DFT results

Within r²SCAN+rVV10, a loss peak (mostly the O-H stretch of OH bonded to Si; the higher in wavenumber of 2 such) in the infrared difference spectrum (after less before, reacting groups only, field normal to the surface, 20 cm-1 line width) of the step O-H* + Si(nPr)(OMe)3 → O-Si(OMe)3* + C3H8 on amorphous SiO2 surface with 4.1 OH groups per nm² (1.5 nm² cell) (remark: such values missed their lab check in r2SCAN+rVV10; one small patch, and a learned potential made the glass; the product may have lower forms) is found to have a harmonic wavenumber of 3861 cm-1.

The band of the bend of NH bonded to two Si (mixed with the antisymmetric Si-N stretch of NH bonded to two Si; one mode per cell) at the reacting site after the step O-H* + Hf(NMe2)4 → O-Hf(NMe2)3* + HNMe2 on (0001)-oriented β-Si3N4 with 6.0 OH and 6.0 NH surface species per nm² (1.5 nm² cell) was studied in rev-vdW-DF2 (remark: such values missed their lab check in r2SCAN+rVV10; the product may have lower forms), where its harmonic wavenumber equals 1143 cm-1.

Within rev-vdW-DF2, the band of the Mo-Cl stretch of Cl bonded to Mo (one mode per cell) at the reacting site after the step MoO2Cl2 → MoO2Cl* + Cl* on Ni(111) with no preadsorbed species (0.8 nm² cell) (remark: such values missed their lab check in r2SCAN+rVV10; the product may have lower forms) is found to have a harmonic wavenumber of 404 cm-1.

Within r²SCAN+rVV10, the band of the antisymmetric Hf-O stretch of O bonded to three Hf and Ru (mixed with the Hf-O stretch of O bonded to two Hf and Ru; the lower in wavenumber of 2 such; 2 modes per cell) at the reacting site after the step O-H* + RuCp2 → O-Ru(C5H5)* + CpH on hydroxylated monoclinic HfO2(-111), with 2.3 terminal OH and 2.3 bridging OH per nm² (1.3 nm² cell) (remark: such values missed their lab check in r2SCAN+rVV10; the product may have lower forms) is found to have an ω_harm (intensity-weighted mean) of 526 cm-1 and a harmonic band position after H → D exchange of 514 cm-1.

The band of the symmetric N-C stretch of CH3 bonded to N (one mode per cell) at the reacting site after the step SiMe3* → SiMe2* + Me* (earlier: SiMe3(NMe2) dissociates at its bond to NMe2) on Al(111) with no preadsorbed species (1.1 nm² cell) was studied in r²SCAN+rVV10 (remark: such values missed their lab check in r2SCAN+rVV10; the product may have lower forms), where its harmonic wavenumber equals 899 cm-1 and its harmonic band position after H → D exchange equals 797 cm-1.

Within r²SCAN, a defect pair of Mg-site Al and interstitial H (Al_Mg–H_i) in MgO (charge 0, Cs symmetry, local vibrational mode: the highest of 4) is found to have a harmonic wavenumber of 1854 cm-1, a harmonic vibrational frequency (78-site supercell, single k-point) of 1848 cm-1 and a harmonic wavenumber with deuterium substituted for the hydrogen atom of the defect of 1329 cm-1.

Within PBEsol at r²SCAN's lattice, a defect pair of P-site C and the P vacancy (C_P–V_P) in InP (charge 0, C1 symmetry, local vibrational mode: the 2nd highest of 3) is found to have a harmonic vibrational frequency (64-site supercell, single k-point) of 521 cm-1.

Si on Ge's site next to Y on Ge's site in alpha-quartz GeO2 (space group P3121) (charge -1, C1 symmetry, local vibrational mode: the 3rd highest of 7, in a phonon gap) was studied in r²SCAN (remark: its lab check passed, but had no case like this; the structure may be metastable in r2SCAN), where its harmonic wavenumber equals 661 cm-1, its wavenumber ν̃ in the harmonic approximation (Si-30 replacing Si-28 on the defect's Si site) equals 657 cm-1 and its ω_harm (¹⁶O→¹⁸O, one O at 1.65 Å from defect Si) equals 647 cm-1.

The band of the umbrella of CH3 bonded to three Mo (mixed with the antisymmetric deformation of CH3 bonded to three Mo; one mode per cell) at the reacting site after the step GaMe3 → GaMe2* + Me* on bare Mo(110) (1.1 nm² cell) was studied in r²SCAN+rVV10 (remark: such values missed their lab check in r2SCAN+rVV10; the product may have lower forms), where its harmonic wavenumber equals 1243 cm-1 and its harmonic band position after H → D exchange equals 919 cm-1.

A defect pair of interstitial H and interstitial H (H_i–H_i) in GaSb (charge 0, C1 but nearly Cs symmetry, local vibrational mode: the 3rd highest of 4, mainly a rattling of the whole H2 molecule) was studied in r²SCAN, where its harmonic wavenumber equals 599 cm-1, its harmonic vibrational frequency (64-site supercell, single k-point) equals 614 cm-1 and its wavenumber ν̃ in the harmonic approximation for ²H on both H sites of the defect equals 426 cm-1.

Within HSE06 at r²SCAN's lattice, a defect pair of O-site C and Zr-site Si (C_O–Si_Zr) in monoclinic ZrO2 (charge +3, at a 3-fold site of O, C1 symmetry, local vibrational mode: the highest of 3, mainly a stretch of O-C) (remark: its lab check passed, but had no case like this) is found to have a harmonic wavenumber of 1290 cm-1.

Within rev-vdW-DF2, the band of the rock of CH3 bonded to C (the 2nd highest in wavenumber of 3 such; 2 modes per cell) at the reacting site before the step O-SiH2(NHtBu)* + H2O → O-SiH2(OH)* + tBuNH2 (earlier: SiH2(NHtBu)2 binds at O-H and loses NHtBu as tBuNH2) on amorphous InGaZnO4 surface with 6.9 OH groups per nm² (1.2 nm² cell) (remark: such values missed their lab check in r2SCAN+rVV10; one small patch, and a learned potential made the glass) is found to have an ω_harm (intensity-weighted mean) of 1026 cm-1.

A defect pair of Ga-site Si and Ga-site Zn (Si_Ga–Zn_Ga) in monoclinic Ga2O3 (charge +1, at a 4-fold site of Ga, C1 symmetry, local vibrational mode: the 2nd highest of 4, mainly a stretch of O-Si) was studied in RPBE at r²SCAN's lattice (remark: its lab check passed, but had no case like this), where its harmonic wavenumber equals 860 cm-1.

The band of the bend of SiH bonded to three Si (4 modes per cell) at the reacting site before the step Br* + H* → HBr(g) (at two bonded surface atoms (Ge-Br and Ge-H)) on (110)-oriented silicon with hydrogen surface termination outside the reaction site (1.3 nm² cell) was studied in GGA-PBEsol, where its ω_harm (intensity-weighted mean) equals 584 cm-1.

Within HSE06 at r²SCAN's lattice, a defect pair of interstitial H and interstitial H (H_i–H_i) in C-type Sc2O3 (charge 0, C1 symmetry, local vibrational mode: the highest of 4, mainly a stretch of H-H) (remark: the structure may be metastable in r2SCAN) is found to have a harmonic wavenumber of 4332 cm-1.

Within HSE06 at r²SCAN's lattice, a defect pair of Te-site N and the Te vacancy (N_Te–V_Te) in ZnTe (charge +1, Cs symmetry, local vibrational mode: the 2nd highest of 6 found about its light atoms) (remark: the structure may be metastable in r2SCAN; further local modes may be missing) is found to have a harmonic vibrational frequency (64-site supercell, single k-point) of 528 cm-1.

The band of the antisymmetric Pt-O stretch of O bonded to three Pt (2 modes per cell) at the reacting site after the step MoO2Cl2 → MoOCl2* + O* on Pt(111) with no preadsorbed species (1.1 nm² cell) was studied in rev-vdW-DF2 (remark: such values missed their lab check in r2SCAN+rVV10; the product may have lower forms), where its ω_harm (intensity-weighted mean) equals 374 cm-1.

A defect pair of O-site N and the O vacancy (N_O–V_O) in romarchite (SnO) (charge -1, C1 but nearly C2 symmetry, local vibrational mode: the only one) was studied in RPBE at r²SCAN's lattice (remark: its lab check passed, but had no case like this; may lie within the host's longitudinal optical band), where its harmonic wavenumber equals 561 cm-1.

Within GGA-PBEsol, the band of the antisymmetric C-H stretch of CH3 bonded to Ru (2 modes per cell) at the reacting site after the step InMe3 → InMe2* + Me* on Ru(0001), with a quarter layer of O in hcp hollows (2×2) (1.0 nm² cell) (remark: such values missed their lab check in r2SCAN+rVV10; another conformer than in r2SCAN+rVV10; the product may have lower forms) is found to have an ω_harm (intensity-weighted mean) of 2982 cm-1.

Within RPBE at r²SCAN's lattice, a defect pair of N-site P and a Ga interstitial (P_N–Ga_i) in GaN (charge +3, Cs symmetry, local vibrational mode: the highest of 3, mainly a stretch of Ga-P, in a phonon gap) (remark: its lab check passed, but had no case like this) is found to have a harmonic wavenumber of 449 cm-1.

The band of the antisymmetric deformation of CH3 bonded to Si (6 modes per cell) at the reacting site before the step O-SiMe3* + Al2Me6 → O-Al2Me5* + SiMe4 (earlier: SiMe3(NMe2) binds at O-H and loses NMe2 as HNMe2) on hydroxyl-covered (0001) face of alpha-Al2O3 with 15.3 bridged OH groups/nm² (1.4 nm² cell) was studied in GGA-PBEsol (remark: such values missed their lab check in r2SCAN+rVV10), where its ω_harm (intensity-weighted mean) equals 1418 cm-1.

Within RPBE at r²SCAN's lattice, a defect pair of the Ge vacancy and interstitial O (V_Ge–O_i) in zinc-blende Si0.5Ge0.5 (space group F-43m) (an ordered alloy, charge 0, C2v symmetry, local vibrational mode: the 3rd highest of 5, mostly of atoms other than the defect's O) is found to have a harmonic vibrational frequency (64-site supercell, single k-point) of 418 cm-1.

Within RPBE at r²SCAN's lattice, interstitial B in BN (space group F-43m) (charge -1, Cs but nearly C2v symmetry, local vibrational mode: the 2nd highest of 3, mostly of atoms other than the defect's B) is found to have a harmonic wavenumber of 1516 cm-1.

Within rev-vdW-DF2, the band of the Al-N stretch of NH2 bonded to Al (mixed with the motion of the slab's own bonds; the lower in wavenumber of 2 such; 5 modes per cell) at the reacting site before the step N-H* + MoO2Cl2 → N-MoO2Cl* + HCl on AlN(10-10) with NH2 and H coadsorbed one per site on all first-layer Al and N atoms respectively (0.9 nm² cell) is found to have an ω_harm (intensity-weighted mean) of 696 cm-1.